First-principles data

With r2SCAN with spin–orbit coupling, we obtain for hole carriers in Ag2ZnSiSe4 [I-4] a S at carrier concentration 1e+18 cm⁻³ and T = 600 K of 749 μV/K, a S at carrier concentration 1e+19 cm⁻³ and T = 600 K of 550 μV/K, a S at carrier concentration 1e+20 cm⁻³ and T = 600 K of 354 μV/K and a S at carrier concentration 1e+21 cm⁻³ and T = 600 K of 165 μV/K.
With r2SCAN, we obtain for the S 2p level in chalcopyrite copper aluminum sulfide [I-42d] (reference: 2H-TaS2, in space group 194) a core-electron binding energy (CEBE) measured from the VB top of 162.28 eV, a shift in binding energy of 1.47 eV, a core-level shift excluding final-state screening of 0.56 eV and a BE shift due to core-hole screening of 0.91 eV.
Calculations on Er2SiO4Se [Pbcm] with HSE06 yield an ion-clamped dielectric constant of 4.59, a refractive index (RI) of 2.14, a Δn of 0.025, a sub-bandgap reflectance of 0.132 and an electronic polarizability of 14.2 Å³ per formula unit.
Calculations on Ta2NiRuSn2 [I-42d] (at 600 K) with r2SCAN yield a lattice component of thermal conductivity (κl) of 6.2 W m⁻¹ K⁻¹, a κ_lat without phonon-isotope scattering of 6.3 W m⁻¹ K⁻¹, a polycrystalline lattice thermal conductivity (100 nm grain size) of 4.1 W m⁻¹ K⁻¹, a lattice thermal diffusivity of 2.8 mm²/s, a constant-volume heat capacity of 2.19 MJ/(m³ K) and a heat-capacity-weighted anharmonic phonon linewidth as a percentage of frequency of 1.4.